First-principles data

[AM05] cubic NaAgLiRhH6 (F-43m, cubic) (remark: doubtful: it includes the strain energy of another functional's geometry): energy of mixing from Na2LiRhH6 and Ag2LiRhH6 in the Fm-3m structure = -8.003 meV/atom